## CsTaO3 [R3m]
DD-r2SCANH with spin-orbit coupling results
calculated band gap: 5.4 eV

## Cs2ZnInCl5 [I4/mcm]
HSE results
calculated band gap: 4.6 eV